{"compound": "SrAg₂Te₂", "space_group": "I4/mmm, No. 139", "method": "RPA@r²SCAN", "formation enthalpy [eV per atom]": -0.79}
{"compound": "Pd₄Ni", "space_group": "I4/mmm, No. 139", "method": "DFT-HSE06", "remark": "doubtful: it includes the strain energy of another functional's geometry", "formation enthalpy [eV per atom]": -0.16}
{"compound": "PbVF₆", "space_group": "R3̄m, No. 166", "method": "DFT-PBEsol", "formation enthalpy [eV per atom]": -2.61}
{"compound": "Pb2Mg2SnSe5", "space_group": "R3m", "method": "PET-MAD-S 1.6 (machine-learned potential)", "formation enthalpy [eV per atom]": -0.91}
{"compound": "PdAgSn₆", "space_group": "R3̄, No. 148", "method": "DFT (LDA)", "remark": "doubtful: it includes the strain energy of another functional's geometry", "formation enthalpy [eV per atom]": -0.09}
{"compound": "Cd₇BeS₇Se", "space_group": "R3m, No. 160", "method": "DFT-HSE06", "remark": "doubtful: it includes the strain energy of another functional's geometry", "formation enthalpy [eV per atom]": -0.74}
{"compound": "TaCoIrAl5", "space_group": "P2", "system": "P2 order", "method": "MACE-MPA-0 (machine-learned potential)", "formation enthalpy [eV per atom]": -0.38}
{"compound": "Sc₂SnS₄", "space_group": "Cmcm, No. 63", "method": "DFT-r2SCAN", "formation enthalpy [eV per atom]": -1.68}